{"formula": "gaseous WMe", "case": "name: methyltungsten", "xc": "r2SCAN-D4//ωB97X-D3(BJ)", "remark": "not checked against measurements", "vertical IE [eV]": 7.56, "first adiabatic ionization energy [eV]": 7.40, "vertical electron affinity [eV]": 0.60, "electron affinity E(optimized neutral) − E(optimized anion) [eV]": 0.61, "first VDE of the corresponding monoanion [eV]": 0.61}
{"formula": "gaseous AsCl2(OEt)", "case": "name: dichloro(ethoxy)arsine", "xc": "PBE0-D3(BJ)//ωB97X-D3(BJ)", "remark": "not checked against measurements", "vertical IE [eV]": 10.39, "electron affinity E(optimized neutral) − E(optimized anion) [eV]": 1.36, "first VDE of the corresponding monoanion [eV]": 3.30}
{"formula": "gaseous AsH(iPr)", "case": "name: hydrido(isopropyl)arsenic", "xc": "CCSD(T)//ωB97X-D3(BJ)", "remark": "not checked against measurements", "vertical IE [eV]": 8.36, "IE_ad (rearranged cation structure) [eV]": 7.84, "vertical electron affinity [eV]": 0.99, "electron affinity E(optimized neutral) − E(optimized anion) [eV]": 1.09, "first VDE of the corresponding monoanion [eV]": 1.07}
{"formula": "gaseous BEt2Cl", "case": "name: chlorodiethylborane", "xc": "CCSD(T)//ωB97X-D3(BJ)", "vertical IE [eV]": 10.47, "first adiabatic ionization energy [eV]": 9.80}
{"formula": "gaseous InH3(NMe3)", "case": "name: trihydrido(trimethylamine)indium", "xc": "r2SCAN-D4//ωB97X-D3(BJ)", "remark": "not checked against measurements", "vertical IE [eV]": 9.07, "adiabatic ionisation potential (AIP) for forming the cation as weakly bound fragments [eV]": 8.39}
{"formula": "gaseous GeBr3I", "case": "name: tribromoiodogermane", "xc": "ωB97M-V//ωB97X-D3(BJ)", "vertical IE [eV]": 10.01}
{"formula": "gaseous SiF2Cl2", "case": "name: dichlorodifluorosilane", "xc": "B2GP-PLYP-D3(BJ)//ωB97X-D3(BJ)", "vertical IE [eV]": 12.49, "first adiabatic ionization energy [eV]": 11.93, "electron affinity E(optimized neutral) − E(optimized anion) [eV]": 0.44}
{"formula": "gaseous MnO2", "case": "name: manganese dioxide", "xc": "B2GP-PLYP-D3(BJ)//ωB97X-D3(BJ)", "remark": "the double hybrid and the other functionals disagree; spin-contaminated; an electronic state is unsure", "vertical IE [eV]": 11.50}
{"formula": "gaseous Ru(dmae)2", "case": "name: bis(2-dimethylaminoethoxo)ruthenium", "xc": "B2GP-PLYP-D3(BJ)//ωB97X-D3(BJ)", "remark": "not checked against measurements; a ground state's spin is unsure", "vertical IE [eV]": 5.88, "electron affinity E(optimized neutral) − E(optimized anion) [eV]": 0.33}
{"formula": "gaseous As(NH2)", "case": "name: amidoarsenic", "xc": "CCSD(T)//ωB97X-D3(BJ)", "remark": "not checked against measurements; a ground state's spin is unsure", "vertical IE [eV]": 7.77, "first adiabatic ionization energy [eV]": 7.49, "vertical electron affinity [eV]": 0.64, "electron affinity E(optimized neutral) − E(optimized anion) [eV]": 0.71}
{"formula": "gaseous HfCpCl3", "case": "name: trichloro(cyclopentadienyl)hafnium", "xc": "r2SCAN-D4//ωB97X-D3(BJ)", "remark": "not checked against measurements", "vertical IE [eV]": 9.39, "first adiabatic ionization energy [eV]": 9.06, "vertical electron affinity [eV]": 0.34, "electron affinity E(optimized neutral) − E(optimized anion) [eV]": 0.71, "first VDE of the corresponding monoanion [eV]": 1.15}
{"formula": "gaseous Ru(EtCp)Me(CO)", "case": "name: carbonyl(ethylcyclopentadienyl)(methyl)ruthenium", "xc": "r2SCAN-D4//ωB97X-D3(BJ)", "remark": "not checked against measurements", "vertical IE [eV]": 7.41, "first adiabatic ionization energy [eV]": 7.02, "vertical electron affinity [eV]": 0.90, "electron affinity E(optimized neutral) − E(optimized anion) [eV]": 1.37, "first VDE of the corresponding monoanion [eV]": 1.68}
{"formula": "gaseous As(OMe)2", "case": "name: dimethoxoarsenic", "xc": "CCSD(T)//ωB97X-D3(BJ)", "remark": "not checked against measurements", "vertical IE [eV]": 7.80, "first adiabatic ionization energy [eV]": 6.90, "vertical electron affinity [eV]": 0.69, "electron affinity E(optimized neutral) − E(optimized anion) [eV]": 0.97, "first VDE of the corresponding monoanion [eV]": 1.15}
{"formula": "gaseous BH2Me", "case": "name: methylborane", "xc": "CCSD(T)//ωB97X-D3(BJ)", "vertical IE [eV]": 12.13, "first adiabatic ionization energy [eV]": 10.95}
{"formula": "gaseous Rh(NMe2)", "case": "name: (dimethylamido)rhodium", "xc": "ωB97M-V//ωB97X-D3(BJ)", "remark": "not checked against measurements", "vertical IE [eV]": 6.82}
{"formula": "gaseous PtS", "case": "name: platinum monosulfide", "xc": "ωB97M-V//ωB97X-D3(BJ)", "remark": "not checked against measurements", "vertical IE [eV]": 9.04, "first adiabatic ionization energy [eV]": 9.04}